Simulation summary

transition-state theory on HSE06-D3(BJ)//r2SCAN+rVV10 run on a-SiO2 with a surface OH coverage of 4.1 per nm², reaction O-H* + Si(nPr)Cl3 → O-Si(nPr)Cl2* + HCl (Si(nPr)Cl3 = trichloro(propyl)silane), 1.45 nm² surface unit cell, gas-phase pressure of 10 Pa (remark: not checked against measurements; one patch of a glass that a learned potential made; the slab has a lower form) finished: Arrhenius activation energy for desorption of the gaseous product at 250 °C = 0.40 eV, log10(k_des/s⁻¹) of the gaseous product at 250 °C = 11.2